Simulation summary

| Formula | System | Theory | Remark | Coadsorption energy of the two molecules before reaction (negative = bound) [eV] | Energy of the separated products relative to the separated reactants [eV] | E(adsorbed products) − E(separated reactants) [eV] | Energy change on desorption of the gaseous product [eV] |
|---|---|---|---|---|---|---|---|
| Si(100) 2×1 with both atoms of every dimer bearing one H | etch step (*Ge)(*Si)(*SiH)SiF + HF(g) + H2O(g) → (*Si)(*SiH)SiF2 + *GeH + H2O(g) (HF breaking the Si-Ge back bond, with H2O as the proton's relay; Ge in place of one of the site's Si neighbours), 1.18 nm² supercell | ωB97M-V//r²SCAN+rVV10 | not checked against measurements | -0.86 | -0.70 | -1.08 | 0.38 |